Calculated properties

## adlayer of TaCp on Si-terminated TaSi2(10-12), 1.53 nm² surface supercell
optB88-vdW//rev-vdW-DF2 results
remark: not checked against measurements; the surface itself rearranges; a forced packing, past saturation
mean reaction energy per adsorbate for forming the adlayer from Ta(s), CH4(g) and H2(g), at 4.6 nm⁻²: 4.93 eV
mean reaction energy per adsorbate for forming the adlayer from Ta(s), CH4(g) and H2(g), at 5.2 nm⁻²: 5.67 eV

## Ni-terminated (100) surface of δ-phase Ni2Si with adsorbed Cl atoms (lattice axes b < a < c), 1.05 nm² surface supercell
rev-vdW-DF2 results
remark: not checked against measurements; the surface itself rearranges; a forced packing, past saturation
mean energy of formation per adsorbate from Cl2(g) at 13.4 per nm²: -0.96 eV

## F adatom overlayer on Si-terminated TiSi2(111) (C54 phase), 1.36 nm² surface supercell
r²SCAN+rVV10//rev-vdW-DF2 results
remark: not checked against measurements; the surface itself rearranges; at best metastable in rev-vdW-DF2; lies above a mixture of thinner and denser layers in rev-vdW-DF2; may be far too high, as forms that rebuild the surface were set aside
mean energy of formation per adsorbate from F2(g) at 13.2 per nm²: -4.10 eV

## an adlayer of atomic C on Ni(111), 0.85 nm² cell
r²SCAN+rVV10//rev-vdW-DF2 results
remark: not checked against measurements; the surface itself rearranges
adlayer formation energy per adsorbate at 9.4/nm², with gaseous CH4 and H2 as reference states: 1.90 eV

## an adlayer of atomic F on Si-terminated IrSi(011) (axes b < a < c), 1.57 nm² cell
r²SCAN+rVV10//rev-vdW-DF2 results
remark: not checked against measurements; the surface itself rearranges; may be far too high, as forms that rebuild the surface were set aside
mean energy of formation per adsorbate from F2(g) at 7.6 per nm²: -4.05 eV

## adsorbed OH on the Al-terminated (001) surface of θ-CuAl2, 1.46 nm² surface supercell
RPBE//rev-vdW-DF2 results
remark: not checked against measurements; lies above a mixture of thinner and denser layers in rev-vdW-DF2
adlayer formation energy per adsorbate at 2.7/nm², with gaseous H2O and H2 as reference states: -1.14 eV

## Cu(111) slab with a NH2 adsorbate layer, 0.9 nm² surface supercell
optB88-vdW//rev-vdW-DF2 results
adlayer formation energy per adsorbate at 1.1/nm², with gaseous NH3 and H2 as reference states: 0.05 eV
adlayer formation energy per adsorbate at 4.4/nm², with gaseous NH3 and H2 as reference states: 0.03 eV
adlayer formation energy per adsorbate at 6.7/nm², with gaseous NH3 and H2 as reference states: 0.06 eV
adlayer formation energy per adsorbate at 8.9/nm², with gaseous NH3 and H2 as reference states: 0.04 eV
adlayer formation energy per adsorbate at 11.1/nm², with gaseous NH3 and H2 as reference states: 0.34 eV
adlayer formation energy per adsorbate at 13.3/nm², with gaseous NH3 and H2 as reference states: 0.51 eV

## an adlayer of OH on Co/Si-terminated CoSi2(110), 1.21 nm² cell
r²SCAN+rVV10//rev-vdW-DF2 results
remark: not checked against measurements; the surface itself rearranges
adlayer formation energy per adsorbate at 9.9/nm², with gaseous H2O and H2 as reference states: -1.10 eV
adlayer formation energy per adsorbate at 11.5/nm², with gaseous H2O and H2 as reference states: -1.05 eV

## an adlayer of CH3O on Ir(211), 1.09 nm² cell
r²SCAN+rVV10//rev-vdW-DF2 results
Ē_f per adsorbate (θ = 0.9 nm⁻², zero of energy: CH4(g), H2O(g), H2(g)): 0.21 eV
Ē_f per adsorbate (θ = 1.8 nm⁻², zero of energy: CH4(g), H2O(g), H2(g)): 0.24 eV
Ē_f per adsorbate (θ = 3.7 nm⁻², zero of energy: CH4(g), H2O(g), H2(g)): 0.41 eV
Ē_f per adsorbate (θ = 5.5 nm⁻², zero of energy: CH4(g), H2O(g), H2(g)): 0.59 eV
Ē_f per adsorbate (θ = 7.3 nm⁻², zero of energy: CH4(g), H2O(g), H2(g)): 0.75 eV
Ē_f per adsorbate (θ = 8.2 nm⁻², zero of energy: CH4(g), H2O(g), H2(g)): 0.79 eV

## an adlayer of CHC on Mo(321), 1.11 nm² cell
optB88-vdW//rev-vdW-DF2 results
adlayer formation energy per adsorbate at 9.0/nm², with gaseous CH4 and H2 as reference states: 1.97 eV
adlayer formation energy per adsorbate at 10.8/nm², with gaseous CH4 and H2 as reference states: 2.34 eV

## an adlayer of atomic Ni on Si-terminated NiSi2(111), 1.15 nm² cell
r²SCAN+rVV10//rev-vdW-DF2 results
remark: not checked against measurements; the surface itself rearranges
ΔEf per adsorbate at 13.0 nm^-2 vs. Ni(s), mean: -0.20 eV
ΔEf per adsorbate at 15.6 nm^-2 vs. Ni(s), mean: -0.22 eV
ΔEf per adsorbate at 16.5 nm^-2 vs. Ni(s), mean: -0.17 eV

## atomic Rh overlayer on the Al-Rh co-terminated (110) face of RhAl, 1.01 nm² surface supercell
RPBE//rev-vdW-DF2 results
remark: not checked against measurements; lies above a mixture of thinner and denser layers in rev-vdW-DF2
ΔEf per adsorbate at 4.0 nm^-2 vs. Rh(s), mean: 0.61 eV
ΔEf per adsorbate at 5.9 nm^-2 vs. Rh(s), mean: 0.60 eV
ΔEf per adsorbate at 7.9 nm^-2 vs. Rh(s), mean: 0.48 eV
ΔEf per adsorbate at 9.9 nm^-2 vs. Rh(s), mean: 0.39 eV
ΔEf per adsorbate at 11.9 nm^-2 vs. Rh(s), mean: 0.31 eV
ΔEf per adsorbate at 13.8 nm^-2 vs. Rh(s), mean: 0.23 eV

## adlayer of WCp on W(110), 1.14 nm² surface supercell
r²SCAN+rVV10//rev-vdW-DF2 results
remark: not checked against measurements
mean reaction energy per adsorbate for forming the adlayer from W(s), CH4(g) and H2(g), at 0.9 nm⁻²: 5.37 eV
mean reaction energy per adsorbate for forming the adlayer from W(s), CH4(g) and H2(g), at 3.5 nm⁻²: 4.77 eV
mean reaction energy per adsorbate for forming the adlayer from W(s), CH4(g) and H2(g), at 5.3 nm⁻²: 5.90 eV

## an adlayer of C2H5 on Ru(10-11), 0.93 nm² cell
rev-vdW-DF2 results
adlayer formation energy per adsorbate at 1.1/nm², with gaseous CH4 and H2 as reference states: 0.52 eV
adlayer formation energy per adsorbate at 2.2/nm², with gaseous CH4 and H2 as reference states: 0.56 eV
adlayer formation energy per adsorbate at 3.2/nm², with gaseous CH4 and H2 as reference states: 0.60 eV
adlayer formation energy per adsorbate at 4.3/nm², with gaseous CH4 and H2 as reference states: 0.68 eV
adlayer formation energy per adsorbate at 5.4/nm², with gaseous CH4 and H2 as reference states: 0.82 eV
adlayer formation energy per adsorbate at 6.5/nm², with gaseous CH4 and H2 as reference states: 0.96 eV

## CH3O-covered Si-terminated tetragonal MoSi2(112), 1.24 nm² surface supercell
rev-vdW-DF2 results
remark: not checked against measurements
Ē_f per adsorbate (θ = 0.8 nm⁻², zero of energy: CH4(g), H2O(g), H2(g)): -0.33 eV
Ē_f per adsorbate (θ = 2.4 nm⁻², zero of energy: CH4(g), H2O(g), H2(g)): -0.30 eV
Ē_f per adsorbate (θ = 4.8 nm⁻², zero of energy: CH4(g), H2O(g), H2(g)): -0.27 eV

## atomic nitrogen on Al-terminated gamma-TiAl(110), 1.37 nm² surface supercell
RPBE//rev-vdW-DF2 results
remark: not checked against measurements
mean energy of formation per adsorbate from N2(g) at 0.7 per nm²: -1.52 eV
mean energy of formation per adsorbate from N2(g) at 2.2 per nm²: -1.53 eV